ZnTa4B in P4/mcc, (110) face by DFT (PBEsol) → WF 4.08 eV
Ga8Cu7AgO16 in P1 by DD-r²SCANH with spin-orbit coupling → calculated bandgap energy 1.91 eV
NbTiBiO6 in P1 by HSE06 hybrid DFT → calculated smallest direct gap 3.84 eV, mass density 6.14 g/cm^3, formation energy ΔE_cp relative to the most competing phases 7 meV per atom
AuY in Cmcm, (010) face by r²SCAN+rVV10 → surface formation energy 1.23 J m-2
Al36Co12C in Cm, nonmagnetic calculation by r2SCAN meta-GGA → volume per atom 13.9 Å^3/atom
CdPtSi in Pnma by r2SCAN meta-GGA → volume per atom 17.0 Å^3/atom
In2Pt3 in P63/mmc, (0001) face by r2SCAN meta-GGA → r²SCAN adsorption energy E_ads of molecularly adsorbed H2S -0.30 eV
Ir2YSi in P63/mmc, (10-13) face by r²SCAN+rVV10 → surface formation energy 2.17 J m-2
Ni2NbB2 in I4/mmm, (112) face by r2SCAN meta-GGA → surface formation energy 2.64 J m-2
GaAl2P3 in Pmn21 by r2SCAN meta-GGA → mass density 2.93 g/cm^3, formation energy ΔE_cp relative to the most competing phases 2 meV per atom, E_coh 4.03 eV per atom
MnNb8Mo3O32 in P1 by r2SCAN meta-GGA → modulus of elasticity in shear 52 GPa, Young's modulus 137 GPa
InAg3Ca4 in R-3m by DFT-LDA → modulus of elasticity in shear 21 GPa, Young's modulus 56 GPa
LaMg5Ga2 in Amm2, (102) surface by r²SCAN+rVV10 → surface formation energy 0.84 J m-2
Rh3SrSi2 in Imma by r2SCAN meta-GGA → net magnetic moment μ 0.00 μB per atom
Cs3Tb2Br9 in R-3c by r²SCAN+rVV10 → E_form -2.17 eV per atom
Ta4Ga2C in Pbam by r2SCAN meta-GGA → mass density 13.21 g/cm^3, formation energy ΔE_cp relative to the most competing phases 120 meV per atom, E_coh 6.83 eV per atom, DOS at the Fermi level 0.37 per eV per atom